{"compound": "PmMnO3", "space_group": "Pnma", "method": "r2SCAN+U", "cell volume per atom [Å^3/atom]": 11.9}
{"compound": "L12 NbRu3", "space_group": "Pm-3m", "method": "r2SCAN meta-GGA", "V_zz at the Nb nucleus [×10²¹ V/m²]": 0.00, "V_zz at the Ru nucleus [×10²¹ V/m²]": -0.88, "ruthenium electric field gradient (EFG) asymmetry parameter": 0.00, "abs(C_Q) for Ru [MHz]": 9.81, "highest nuclear quadrupole resonance frequency of ruthenium [MHz]": 2.94}
{"compound": "C24H28LiN8PrS4", "space_group": "I-4", "method": "r2SCAN+rVV10", "V_zz at the Li nucleus [×10²¹ V/m²]": -0.054, "lithium electric field gradient (EFG) asymmetry parameter": 0.00, "abs(C_Q) for Li [MHz]": 0.052, "highest nuclear quadrupole resonance frequency of lithium [MHz]": 0.026, "V_zz at the S nucleus [×10²¹ V/m²]": 19.1, "sulfur electric field gradient (EFG) asymmetry parameter": 0.42}
{"compound": "K3Na3ScCl8", "space_group": "R-3m", "method": "r2SCAN+rVV10", "E_hull [meV/atom]": 51, "cohesion energy [eV/atom]": 3.59, "mass per unit volume [g cm⁻³]": 2.13}
{"compound": "Ba2BiPaO6", "space_group": "Fm-3m", "method": "r2SCAN meta-GGA", "m_e* (DOS) [m_e]": 42, "electron effective density of states (Nc) at 300 K [cm⁻³]": 6.8e+21, "energy difference between the first and second conduction bands [eV]": 0.37, "hole mass [m_e]": 0.84, "DOS effective mass m*_DOS (holes) [m_e]": 2.0, "effective valence band density of states (300 K) [cm⁻³]": 7.2e+19}
{"compound": "Pd3AuBi2Sb6", "space_group": "R-3", "method": "r2SCAN meta-GGA", "unscreened plasma frequency [eV]": 3.30, "rms Fermi velocity ⟨v_F²⟩^(1/2) [×10⁵ m/s]": 5.54, "resistivity–mean free path product (ρλ) [×10⁻¹⁶ Ω m²]": 26.3, "ω_p,min [eV]": 3.26, "maximum plasma energy ħω_p [eV]": 3.32, "ρ_0λ along the best axis [×10⁻¹⁶ Ω m²]": 25.9}
{"compound": "BaCa2Ag", "space_group": "Cmcm", "method": "r2SCAN meta-GGA", "cell volume per atom [Å^3/atom]": 39.1}
{"compound": "Y6Si2BiTe3", "space_group": "C2/m", "method": "r2SCAN+rVV10", "unscreened plasma frequency [eV]": 2.86, "rms Fermi velocity ⟨v_F²⟩^(1/2) [×10⁵ m/s]": 6.46, "resistivity–mean free path product (ρλ) [×10⁻¹⁶ Ω m²]": 39.6, "ω_p,min [eV]": 2.59, "maximum plasma energy ħω_p [eV]": 3.11, "ρ_0λ along the best axis [×10⁻¹⁶ Ω m²]": 34.2}